Calculated properties

* one silicon atom replacing a host atom 3.4 Å beneath the (100) face of ferromagnetic nickel: rev-vdW-DF2 height of the silicon atom over the uppermost atoms of the pristine surface -3.46 Å, Si displacement from the ideal lattice site 0.01 Å, nearest-neighbor Si–Ni distance 2.45 Å, QTAIM charge of Si 0.47 e, slab magnetic moment change -2.8 μ_B, max. host atom displacement 0.02 Å